r2SCAN+rVV10 run on (0001)-oriented wurtzite-phase ZnO, surface-hydroxylated to 5.6 bridging OH groups/nm², surface Zn atom (bonded to 4 O; 1.4 Å below the adsorbate-free surface's top heavy atom) beside the adsorbed product of the step O-ZnEt* + OH → O-Zn(OH)* + Et (earlier: ZnEt2 binds at O-H and loses Et as C2H6), coverage 0.92 per nm² (remark: the slab has an unscreened polarization field; the product may have lower forms) finished: length of the shortest zinc–oxygen bond = 1.95 angstrom, maximum Zn–O bond length = 2.10 angstrom